Calculated properties

Ti3CN2 (space group P-3m1), neutral C vacancy, 24-atom cell | revPBE | average DOS within approximately ±0.4 eV of the Fermi level 0.396 states/eV per atom
monoclinic Nb6C5 (space group C2/m) | DFT-PBE | average DOS within approximately ±0.4 eV of the Fermi level 0.339 states/eV per atom
scandium gallium aluminum nitride ScGaAlN3 (space group P3m1) | MACE-MPA-0 (machine-learned potential) | bulk modulus 160 GPa
magnesium zinc oxide MgZn4O5 (space group I-4), (100) face, 10.8 Å film | DFT-PBEsol | surface energy per unit area 1.73 J m-2
In4AlP4As(11-20) slab (space group R3m), 6.2 Å film | DFT-PBEsol | surface energy per unit area 0.71 J m-2
CoAuSi2 (space group Pmn21), (010) surface, 16.4 Å film | DFT-PBE | calculated E_gap 0.00 eV
MgZn5O6 (space group R3), Al substituting for Zn (site 1 of 3), 1 in 20 | DFT (LDA) | substitution energy E_sub -2.99 eV
titanium chromium carbide TiCrC2 (space group R-3m), (10-10) face, 3.4 Å film | DFT-PBE (remark: doubtful) | E_vac − EF 3.99 eV
Ti3VAl2C2 (space group P3m1) | DFT-r2SCAN | average DOS within approximately ±0.4 eV of the Fermi level 0.422 states/eV per atom
tantalum phosphide TaP (space group P-6m2), (11-20) face, 9.9 Å film | DFT-PBE | E_vac − EF 4.19 eV
α-ZrSi (space group Pnma), (001) surface, 10.6 Å film | DFT-PBEsol | surface energy per unit area 2.52 J m-2
LaScBiAlO6 (space group R3) | DFT-PBE | E_form -2.67 eV per atom